Calculated properties

DFT-LDA gives a 2D sheet of chromous bromide (CrBr2) (space group C2/m, #12) (2 layers) (remark: not the ground state) an electron affinity χ of 4.86 eV.
Stillinger-Weber (force field) predicts that the (11-20) surface of Cd3HgSeTe3 (space group R3m) (11.3 Å film) has an E_surf of 0.56 J/m^2.
r²SCAN gives the (11-20) surface plane of ordered Hg0.4Zn0.6S0.8Se0.2 (space group R3m, #160) (4.0 Å film) an electron affinity χ of 3.77 eV.
GGA-PBEsol gives a Ge atom occupying an Al lattice site (Ge_Al) in AlInO3 (space group R3c, #161) (1 in 8) a length of lattice vector a of 5.181 Å, a lattice parameter c of 13.34 Å, an average distance from the dopant site to its 6 nearest neighbors of 1.931 Å and a volume change per atom of 1.177 %.
PBE+D3 predicts that Ga2AlLi3O6 (space group C2/m, #12) has a conduction-band effective mass of 0.22 m_e.
DFT-LDA predicts that a Br atom occupying a Te lattice site (Br_Te) (site 2 of 4) in Ga3In3Se2Te4 (space group Cm, #8) (1 in 12) (remark: doubtful: it includes the strain energy of another functional's geometry) has a substitutional energy of -0.23 eV.
HSE predicts that Bi3SbTe6 (space group Cm) has a calculated direct band gap of 0.439 eV.
GGA-PBEsol gives the (11-20) surface plane of titanium monosulphide (TiS) (space group P-6m2, #187) (8.1 Å film) a WF of 3.67 eV.